Calculated properties

| formula | case | functional | minimum optical phonon frequency ω_min at the Γ point (imaginary modes negative) [cm-1] | κL,c(300 K) [W/mK] | measured |
|---|---|---|---|---|---|
| t-hafnium oxide | -3.6% biaxial strain in the (001) plane | r2SCAN | 122.9 | 5.793 | unstrained HfO2 (monoclinic, P21/c): thermal conductivity 1.67 W/(m K) (311 K) |